Calculated properties

| Compound | Case | Functional | Remark | ΔWF upon coating [eV] |
|---|---|---|---|---|
| bare (111)-oriented nickel surface | ordered monolayer of the phosphonic acid C6H7O3P (R-PO(OH)2 → RPO3* + H2, R = phenyl), packing density 3.85 molecules/nm², 2 per supercell | BEEF-vdW on rev-vdW-DF2 geometries | this kind of calculation missed its lab check; such changes were mostly too negative | -1.06 |